When the Σ57 (871)[-111] symmetric tilt grain boundary in fcc Rh is calculated with r²SCAN (remark: a lower structure may exist), the shortest rhodium-rhodium distance is 2.45 angstrom.